Computed values

[PBE] Ba3Ti2O7 (space group Fmm2): computed VBM–CBM gap = 2.13 eV
[RPBE] YFe4Al8 (space group I4/mmm): computed VBM–CBM gap = 0.00 eV